fluorinated α-Al2O3(0001) with 5.1 terminal and 5.1 bridging F per nm², etch step *AlF2 + *O + HF(g) + HF(g) → *AlF2-F + *O-H + HF(g) (HF splitting its H-F bond over AlF2 and O, with a second HF as the proton's relay), 1.37 nm² surface cell / r²SCAN+rVV10 (remark: not checked against measurements; other bonds change too; the product isn't quite the equation's) / ΣE(isolated products) − ΣE(isolated reactants): -0.45 eV / adsorbed product complex energy with respect to the isolated reactants: -1.11 eV
amorphous gallium-zinc oxide (1:1 Ga:Zn), O atom (bonded to 1 Ga and 2 Zn; 3.90 Å from the defect) at interstitial H (charge +1; as a hydroxyl; nearest metals Zn at 2.3 Å, Zn at 2.4 Å, Zn at 2.4 Å, Zn at 2.6 Å and Ga at 3.6 Å) / r2SCAN meta-GGA (remark: not checked against measurements; a learned potential made the glass; without the cell's charged background, about 0.2 eV higher per unit of positive charge; with the core hole its sign may differ) / O 1s binding energy shift in the initial-state approximation, relative to the O mean in the pristine film: -0.04 eV / initial-state oxygen 1s core-electron binding energy minus that of the same atom without the defect: -0.03 eV
aqueous [Ni(H2PO4)3(H2O)3]⁻, octahedral, triplet, ligand bound by 3 phosphoryl O, protonated at phosphoryl O ×6; ligand, in any protonation state: phosphate / B3LYP-D4/C-PCM with no outer waters / highest harmonic vibrational frequency: 3831 cm⁻¹
Se2W, struck Se lattice atom, 2H polytype, 3-fold W-coordinated, 150-atom supercell at 0 K, r2SCAN+rVV10 lattice constants, recoil along [-1 0.04 0.96 0.42], 4° from the nearest bond direction, impact parameter 0.2 Å to the W atom 2.5 Å ahead / r²SCAN molecular dynamics (remark: not checked against measurements; from the kinematics of one head-on collision with a free atom) / threshold H ion energy for any lasting displacement damage: 687 eV / threshold He ion energy for any lasting displacement damage: 186 eV / threshold B ion energy for any lasting displacement damage: 80.7 eV / threshold F ion energy for any lasting displacement damage: 54.7 eV / threshold Ar ion energy for any lasting displacement damage: 38.3 eV / threshold As ion energy for any lasting displacement damage: 34.2 eV
non-crystalline In–Ga–Zn oxide with [In]:[Ga]:[Zn] = 1:4:1, O atom (bonded to 1 In, 1 Ga and 1 Zn at 1.88 to 2.04 Å), melt-quench model no. 8, without defects / r²SCAN with semicore states (remark: such values missed their lab check; a learned potential made the glass) / C_Q(¹⁷O): 5.25 MHz
C in Fd-3m, Be on C's site next to Mg on C's site, charge 0, spin 1, about C3v symmetry, nucleus: C with 3 C at 1.49 to 1.51 Å and 1 Mg at 2.00 Å, with the most spin, mean of 3 alike / DD-PBE0 on HSE06 geometries / isotropic HFCC for ¹³C: 52.2 MHz / axial component b of the carbon-13 hyperfine tensor (A∥ = a + 2b): 25.0 MHz / spin density integrated over the atom's Voronoi cell: 0.427 electrons
TaN in P-62m, Zn migration by the interstitial mechanism / RPBE on r²SCAN geometries (remark: not checked against measurements) / activation energy for migration in the [001] direction: 2.57 eV / Em (3D): 2.73 eV / E_int − E_min, with E_int for the true interstitial and E_min for the lowest-energy form, on a host site: 1.24 eV / direct interstitial hopping barrier (no intermediate substitutional configuration): 1.33 eV
rhombohedral BaO3Ti in R3m, rhombohedral, tantalum at the barium position (Ta_Ba) / r2SCAN meta-GGA / minimum Ta–O interatomic distance in charge state +3: 1.91 Å / magnitude of the Ta displacement from its lattice site for defect charge +3: 0.97 Å / minimum Ta–O interatomic distance in charge state +2: 1.91 Å / magnitude of the Ta displacement from its lattice site for defect charge +2: 0.98 Å
surface reaction Al(CH3CH(CH2)CH3)(ads) → Al(ads) + CH3CH(CH2)CH3(ads) on NiAl(100) with Al termination / rev-vdW-DF2 (remark: this method puts whole depositions too far uphill) / reaction energy relative to isolated adsorbed species, without coadsorbate interactions: -0.28 eV
amorphous In-Ga-Zn oxide (In:Ga:Zn = 2:3:1), O atom (bonded to 1 In and 2 Ga at 1.82 to 2.26 Å) (the lower in coupling of 2 such), defect-free, quenched sample 3 / r²SCAN with semicore states (remark: such values missed their lab check; a learned potential made the glass) / C_Q(¹⁷O): 4.89 MHz
Sc/Mo co-substituted ZrO2 (monoclinic, P21/c) with cation fractions of 12.5% and 6.25%, respectively, σ = 0, single SQS configuration, Zr26Sc4Mo2O64 / r²SCAN+rVV10 (remark: not checked against measurements) / min(apc, bpc, cpc): 5.101 Å / intermediate-length cell edge in the pseudocubic setting: 5.212 Å / longest pseudocubic lattice parameter: 5.260 Å
amorphous indium-gallium oxide (2:1 In:Ga), In atom (bonded to 6 O; 3.99 Å from the defect) at interstitial H (charge +1; as a hydroxyl; nearest metals In at 2.3 Å, In at 2.5 Å, In at 2.8 Å, In at 2.8 Å and In at 2.8 Å) / r2SCAN meta-GGA (remark: such values missed their lab check, which had only other elements; a learned potential made the glass) / QCC C_Q for In-115: 190 MHz / EFG tensor asymmetry: 0.71
amorphous Ru45Al30C25, melt-quenched, atoms at rest / r²SCAN + Kubo-Greenwood on PBEsol geometries (remark: this method missed its lab check on glasses; some light atoms bonded to each other; a learned potential made the glass) / ρ(T → 0): 283 μΩ cm
P on Si's site with added H near the interface of HfO2/SiO2 on Si(001), 3.1 Å into the Si from interface 1, the upper (001) face of Si against SiO2 / HSE06 hybrid DFT (remark: one site in one model; a metastable level; the passivant doesn't stay bonded at the defect; this method missed its lab check) / Et − Ev (+2/+1), Si: 0.23 eV / Et − Ev (+1/0), Si: 0.06 eV
hydroxylated monoclinic HfO2 (-111) facet with 2.3 terminal OH and 2.3 μ-OH groups per nm², N atom (in C6H17HfN3; bonded to 2 C and Hf, and to Hf of the surface; N-C 1.48 Å, N-Hf 2.18 Å, N-surface Hf 2.39 Å) of the adsorbed product of the step O-Hf(NMe2)3* + O → O-Hf(NMe2)2(NMeCH2)* + OH (earlier: Hf(NMe2)4 binds at O-H and loses NMe2 as HNMe2), adsorbate coverage of 0.76 per nm² / r²SCAN+rVV10 (remark: the product may have lower forms) / Δz above the uppermost heavy atom of the adsorbate-free surface: 0.8 Å
wet-etch step in which aqueous F⁻ breaks the Si-Br bond of Si(SiH3)3-Br (a model cluster for silicon previously etched with a halogen), extra explicit waters: 6, etchant: 1 M, mechanism: associative / ωB97M-V/C-PCM//B3LYP-D4 (remark: this method missed its lab check; rough, as its top isn't a saddle) / Δ‡G at 25 °C (greatest increase from the reactants or any preceding local minimum): 32.2 kJ/mol / common logarithm of the transition-state theory (TST) rate per bond per second in 1 molar etchant at 25 °C: 7.1
bare TiN(100), ordered monolayer of the alcohol C4H10O (R-OH → RO* + ½ H2, R = butyl) / optB88-vdW on rev-vdW-DF2 geometries (remark: this kind of calculation missed its lab check) / packing density with the lowest energy per molecule among 3.2, 3.74 and 4.48: 3.20 molecules/nm²
O2* dissociation to 2 O* on Ru(0001) pre-covered with 5.9 Cl atoms/nm², surface cell area 1.02 nm² / optB88-vdW//rev-vdW-DF2 (remark: the same calculation in rev-vdW-DF2 missed its lab check on clean surfaces' barriers) / activation barrier relative to the adsorbed reactant: 0.02 eV / ETS − E(separately adsorbed products): 3.37 eV
Fe in Im-3m, cubic, brittle cleavage on a (100) plane containing an interstitial hydrogen layer, H coverage 3.22 atoms nm⁻² or 1 per 4 primitive 1×1 cells, no net cell charge, cleavage through a 1.39 Å interlayer gap / r²SCAN on rescaled PBEsol geometries / change in relaxed ideal work of fracture per H atom (energy at the new surface minus that in the bulk, negative if embrittling): -0.28 eV / relaxed (W_sep − W_sep,pure)/W_sep,pure: -2.9 %
α-cristobalite SiO2(101) with 4.9 single silanols per nm², band of the Al-O stretch of O bonded to two Al and C (mixed with the rock of CH3 bonded to C; skeletal bend at Al bonded to C and three O; one mode per cell) at the reacting site after the step O-SiMe3* + [AlMe2(OiPr)]2 → O-Al2Me3(OiPr)2* + SiMe4 (earlier: SiMe3(NMe2) binds at O-H and loses NMe2 as HNMe2), 1.6 nm² cell / r²SCAN+rVV10 (remark: not checked against measurements; the product may have lower forms) / infrared intensity per cell for polarization perpendicular to the surface: 0.1 km/mol
subsurface B interstitial in Ir(100), B areal density 1.7 nm⁻², energetically preferred site in the top 2.15 Å of the solid / BEEF-vdW on rescaled rev-vdW-DF2 geometries (remark: the same calculation in rev-vdW-DF2 missed its lab check on pure metals; the real surface reconstructs, unlike this one; a host atom moved far off its site) / solution energy of boron with respect to gaseous BH3 less 3/2 H2 (exothermic negative): -0.44 eV / E_rel with respect to B_ads: 1.78 eV
one Bi atom on free-standing monolayer 1T-ZrS2 with two S vacancies, one in each face and as close as they can be / RPBE on r²SCAN+rVV10 geometries (remark: the same calculation in r2SCAN+rVV10 missed its lab check; may not be converged; the empty opening is metastable) / energy relative to an adatom on the pristine sheet at the transition state for passing through: -0.34 eV
Ta in P4_2/mnm, tetragonal, He at a vacancy trap site, most stable of the nonequivalent Ta vacancy sites, He neighboring 2 Ta / r2SCAN meta-GGA / shortest He-Ta interatomic distance: 2.01 Å / He–vacancy distance (vacancy on the nearest ideal Ta site): 0.84 Å
(2×1)-reconstructed Ge(100) surface with one Ge–SH and one Ge–H per dimer, all Ge–SH on the same side of the row, surface S atom (bonded to H and Ge, and to Hf of the adsorbate; level with the adsorbate-free surface's top heavy atom) beside the adsorbed product of the step S-H* + HfCl4 → S-HfCl3* + HCl, adsorbate coverage of 0.78 per nm² / r²SCAN on r²SCAN+rVV10 geometries (remark: the product may have lower forms) / ground-state Bader charge of S: -0.39 e / net Bader charge of the core-ionized sulfur atom, core-hole charge included: -0.32 e
InAl3P4 in P-43m, Fe on In's site, an ordered alloy / HSE06 hybrid DFT / minimum Fe–P interatomic distance in charge state 0: 2.38 Å / magnitude of the Fe displacement from its lattice site for defect charge 0: 0.01 Å / minimum Fe–P interatomic distance in charge state -1: 2.40 Å / magnitude of the Fe displacement from its lattice site for defect charge -1: 0.01 Å
bixbyite O3Y2, vacancy–nitrogen defect pair (V_Y–N_O), charge -1, spin 1/2, on the Y site with 6 O at a mean 2.28 Å, about C1 symmetry, nucleus: Y with 5 O at 2.21 to 2.34 Å and 1 N at 2.55 Å, 2.55 Å from the atom with the most spin / HSE06 hybrid DFT (remark: this charge is never the stable one; the isotropic part lacks core polarization) / A_iso(⁸⁹Y): 5.84 MHz / A_dip(⁸⁹Y) (A∥ = A_iso + 2A_dip): -0.43 MHz
gaseous ReO3F, name: fluorotrioxorhenium / binary-encounter-Bethe (BEB) theory on G0W0 levels//ωB97X-D3(BJ) (remark: not checked against measurements) / σ_max (total electron-impact ionization): 9.54 Å² / electron ionization (EI) cross-section peak energy: 102 eV
the aqueous oxidation of the Si-Si bond of Si(SiH3)2(OH)-SiH3 (a cluster model of silicon) by H2O2, 4 further explicit waters, etchant at 1 mol/L, an alternative to the lowest path found, multistep oxidation / LC-ωPBE-D3(BJ)/SMD//B3LYP-D4 (remark: this method missed its lab check) / Δ‡G at 25 °C (greatest increase from the reactants or any preceding local minimum): 113.1 kJ/mol
outward diffusion of O at the Si/Ti-terminated Ti5Si3(0001) surface, the most weakly bound atom of an adsorbed layer of 10.4 O atoms/nm² (5 per cell), with the others left on the surface, from its most stable site up to 2.15 Å deep to that on the surface / r²SCAN+rVV10 on rescaled rev-vdW-DF2 geometries (remark: not checked against measurements; the slab may have a lower magnetic state; the saddle leads to a state with another adatom moved) / energy barrier for the entire pathway, neglecting zero-point vibrational energy: 2.60 eV
otherwise unpassivated GaSb(110) surface, reaction SiH3* → SiH2* + H* (decomposition of an adsorbed fragment; the group's H moves to a surface Ga atom that is two bonds from its site, and its Si atom bonds to a surface Sb atom that is bonded to its site) at two bonded surface atoms (Ga-SiH3 and Sb-H), 1.58 nm² surface cell / r²SCAN+rVV10 / Bader partial charge of the reacting antimony atom at the transition state: -0.03 e / Bader partial charge of the reacting silicon atom at the transition state: 1.50 e / Bader partial charge of the reacting hydrogen atom at the transition state: -0.41 e
Si–N bond cleavage by HF together with H3O⁺ in the silicon nitride cluster model Si(NHSiH3)(OH)2-NHSiH3 in aqueous solution, 3 more waters included explicitly, 1 mol dm⁻³ etchant with its components already associated, proceeds associatively / LC-ωPBE-D3(BJ)/SMD//B3LYP-D4 (remark: this method missed its lab check) / free energy of intermediate 2 (an adduct) with respect to the isolated reactants at 25 °C: -17.1 kJ/mol / G_rel of the 2nd TS (H transfer, 25 °C, reference: reactants at infinite separation): -12.5 kJ/mol / Gibbs free energy of the third intermediate (adduct) relative to the separated reactants at 25 °C: -42.6 kJ/mol
alpha-quartz GeO2 in P3_121, trigonal, yttrium at the germanium position (Y_Ge), charge 0, spin 1/2, about C1 symmetry, nucleus: Ge with 4 O at 1.73 to 1.81 Å, 1.81 Å from the atom with the most spin / HSE06 hybrid DFT (remark: a lower, rearranged state exists) / e²qQ/h of ⁷³Ge: -19.7 MHz / asymmetry parameter of the electric-field-gradient (EFG) tensor: 0.67 / spin density integrated over the atom's Voronoi cell: -0.008 electrons / spin-up minus spin-down s occupation in the atom's PAW sphere: -0.006 electrons / spin-up minus spin-down p occupation in the atom's PAW sphere: -0.014 electrons / d-projected spin magnetization within the atom's PAW sphere: 0.005 electrons